r2SCAN+rVV10 run on substrate-free HfO2 film 5 cation layers thick, cut parallel to the (111) plane of the monoclinic P21/c crystal, 1×2 surface cell, no adsorbates (remark: this method missed its lab check) finished: change from the bulk in the spacing between cation layers 1 and 2 (counted from the surface, mean of both faces) = -0.3 %, change from the bulk in the spacing between cation layers 2 and 3 (counted from the surface, mean of both faces) = 0.2 %
r2SCAN+rVV10 run on a free-standing (100) film of 6 cation layers cut from monoclinic (P21/c) ZrO2, with 1 HF taken up on each face per 28 Å² cell (remark: not checked against measurements) finished: change from the bulk in the spacing between cation layers 1 and 2 (counted from the surface, mean of both faces) = 0.4 %, change from the bulk in the spacing between cation layers 2 and 3 (counted from the surface, mean of both faces) = 0.1 %, change from the bulk in the spacing between cation layers 3 and 4 (counted from the surface, mean of both faces) = -0.2 %
r2SCAN+rVV10 run on free-standing Hf0.5Zr0.5O2 slab (parent phase: polar orthorhombic Pca21, orientation: (010), cation layers: 6), [001] polar axis, Hf and Zr on alternating atomic planes, HCl adsorbed on both surfaces at 1 per 27 Å² each (remark: not checked against measurements) finished: change from the bulk in the spacing between cation layers 1 and 2 (counted from the surface, mean of both faces) = -1.0 %, change from the bulk in the spacing between cation layers 2 and 3 (counted from the surface, mean of both faces) = 0.2 %, change from the bulk in the spacing between cation layers 3 and 4 (counted from the surface, mean of both faces) = -0.4 %